Simulation summary

formula  system  method  remark  result
isolated slab with 6 metal-atom layers built from bulk P21/c Hf₀.₅Zr₀.₅O₂ in the (001) orientation  Hf and Zr on alternate atomic planes, top and bottom surfaces each with 2 O exchanged for 2 NH per 27 Å² cell  one-shot HSE06 on r2SCAN+rVV10 orbitals and geometries  not checked against measurements; sensitive to the arrangement of H; the k-mesh can miss a band edge  ionisation energy (face with the higher vacuum level) 6.52 eV; ionisation energy (face with the lower vacuum level) 6.11 eV; electron affinity (face with the higher vacuum level) 2.04 eV; electron affinity (face with the lower vacuum level) 1.62 eV; calculated band gap (counting any surface states) 4.48 eV
gaseous WSF⁻  triplet, anion of: fluorosulfidotungsten  r2SCAN-D4//ωB97X-D3(BJ)  the singlet is spin-contaminated, so the true gap is probably about twice this; a ground state's spin is unsure  electronic energy of the singlet relative to the triplet -0.08 eV
H:Si₀.₅Ge₀.₅(100)-(2×1) with both atoms of every dimer singly H-terminated  N atom (in N2, which has no bond to the surface; bonded to N; one of 2 alike) of reacted N2O (split into N2 (with no bond to the surface) and O (on Si)), at a coverage of 0.82/nm²  PBEsol ΔSCF on r2SCAN+rVV10 geometries  one random arrangement of the alloy; other products may be lower; less sure, as electrons probably drifted into a level that the hole pulls down; a charge-transfer final state, so the main line may lie higher  core-level N 1s binding energy (from the vacuum level of the adsorbate-free surface, calibrated to one measured line) 405.71 eV
Si(100)-(2×1), with one H on each dimer atom  etch step (*Si)SiCl3 + HCl(g) → *SiH + SiCl4(g) (HCl breaking the last Si-Si back bond; once the site has reacted with 2 HCl), 1.18 nm² cell  HSE06-D3(BJ)//r2SCAN+rVV10  not checked against measurements  adsorption energy before reaction (negative if bound) -0.20 eV
AlCl₃(a) → AlCl₂(a) + Cl(a) on RhAl(110)-Al/Rh  -  optB88-vdW//rev-vdW-DF2  the same calculation in rev-vdW-DF2 missed its lab check; it probably has a faster way to split  activation barrier from the adsorbed reactant 0.02 eV; energy of the transition state relative to the gas-phase reactant -1.92 eV
aqueous cleavage of the Si-C bond of Si(OH)3-CH2Cl (a cluster model of a low-k film, as made or after a plasma) by acid hydrolysis with H3O⁺  explicit solvation by 3 further H2O, 1 mol dm⁻³ etchant, associative mechanism as an alternative to the lowest route found  LC-ωPBE-D3(BJ)/SMD//B3LYP-D4  this method missed its lab check; probably too high, as the hydronium must stay beside the bond  Gibbs energy barrier at 25 °C (largest rise from the reactants or any minimum reached first) 205.9 kJ/mol
polar orthorhombic (Pca21) ZrO₂ with Sc on 6.25% of the cation sites and compensating vacancies on 1.56% of the O sites  biaxially strained (+2%) (111) film, single Zr₃₀Sc₂O₆₃ SQS, coherent polarization reversal by exchange of the polar and nonpolar spacer layers  HSE06 on r2SCAN+rVV10 geometries  not checked against measurements  switching barrier 16.9 meV per formula unit
initially bare Mo(110), after adsorbing 28.6 H per nm²  removal of one surface atom as MoH2(g), 0.84 nm² cell  RPBE//r2SCAN+rVV10  not checked against measurements; a rebuilt layer, which a real surface needn't reach; an upper bound  removal energy (at the easiest site found, with any ligands taken from the surface) 4.89 eV
α-cristobalite SiO2(101) with 4.9 single silanols per nm²  band of the Si-O stretch of OH bonded to Si (mixed with the bend of OH bonded to Si; motion of the slab's own bonds; 3 modes per cell) at the reacting site before the step Hf-O-H* + ZrCl4 → Hf-O-ZrCl3* + HCl (earlier: HfCl4 binds at O-H and loses Cl as HCl, then H2O replaces the grafted group's Cl with OH, releasing HCl (three times)), 1.6 nm² cell  rev-vdW-DF2  such values missed their lab check in r2SCAN+rVV10  harmonic wavenumber (intensity-weighted mean) 911 cm-1
gas-phase reaction CH3C(CH2)NCH2 → CH2CCH2 + CH2NH  -  r2SCAN-D4//PBE0-D3(BJ)  not checked against measurements  reaction enthalpy at 298 K 147.8 kJ/mol
amorphous Al₂O₃ film surface with an areal OH density of 7.2/nm²  butyl(dimethylamino)dimethylsilane adsorbed, lateral cell area: 2.22 nm²  transition-state theory on ωB97M-V//r2SCAN+rVV10  not checked against measurements; one patch of a glass that a learned potential made; the slab has a lower form  Arrhenius activation energy of molecular desorption (250 °C) 1.41 eV; log10 of the rate constant of molecular desorption in s⁻¹ (150 °C) 4.2; log10 of the rate constant of molecular desorption in s⁻¹ (250 °C) 7.4; log10 of the rate constant of molecular desorption in s⁻¹ (350 °C) 9.6; log10 of the rate constant of molecular desorption in s⁻¹ (450 °C) 11.1
isolated neutral Na–Zn atom pair  lowest electronic state found, interaction energy divided by the bare nuclear Coulomb repulsion  scalar-relativistic r2SCAN  not checked against measurements  screening function (1.6 Å apart) 0.00193; screening function (1.8 Å apart) 0.00118; screening function (2 Å apart) 0.000694; screening function (2.2 Å apart) 0.000368; screening function (2.4 Å apart) 0.000154; screening function (2.6 Å apart) 1.95e-05
amorphous form of InGaZnO₄  In atom (neighbours O at 2.08, 2.10, 2.16, 2.20 and 2.25 Å; nearest metal Ga at 2.92 Å; 5.0 Å from the defect) at an O vacancy (charge +1; the missing O was bonded to 3 In; nearest metals In at 1.9 Å, In at 2.0 Å, In at 2.2 Å, Zn at 3.1 Å and In at 3.2 Å)  LAK on r2SCAN geometries  not checked against measurements; a learned potential made the glass; it may ionize in a larger cell; the isotropic part lacks core polarization; this form is never the stable one in HSE06  isotropic ¹¹⁵In hyperfine coupling 118 MHz; principal ¹¹⁵In hyperfine value (smallest in size) 116 MHz; principal ¹¹⁵In hyperfine value (middle in size) 116 MHz; principal ¹¹⁵In hyperfine value (largest in size) 122 MHz
the aqueous cleavage of the Si-C bond of SiF3-CH3 (a cluster model of a low-k organosilicate) by water  no further explicit waters, etchant at 1 mol/L, direct path with no adduct  DLPNO-CCSD(T)/CBS//B3LYP-D4 plus ωB97M-V/SMD solvation  this method missed its lab check  Gibbs energy of the reactant complex relative to the separated reactants (25 °C) 13.6 kJ/mol; Gibbs energy of the transition state relative to the separated reactants (Si-O forms, Si-C breaks and H transfer, 25 °C) 207.1 kJ/mol; Gibbs energy of the product complex relative to the separated reactants (25 °C) -62.8 kJ/mol
wurtzite GaN with 16.7% Ca and 16.7% Sn on the cation sublattice  cell and ions relaxed to zero stress, single Ga₃₂Ca₈Sn₈N₄₈ SQS cell  r2SCAN+rVV10  not checked against measurements  longitudinal sound speed along c at open circuit 6.88 km/s
hydrogenated a-SiCN containing 39 atom % H (Si₃₆N₂₂C₂₈H₅₄ supercell)  reaction Si-N + H2 → Si-H + H-N of one molecule with one Si-N bond, site-averaged over 3 representative bonds  rev-vdW-DF2 on r2SCAN+rVV10 geometries  the same calculation in r2SCAN+rVV10 missed its lab check on reaction energies; the glass is a bond-switching model  reaction energy (from the free gas and the empty glass, negative if favourable) 1.16 eV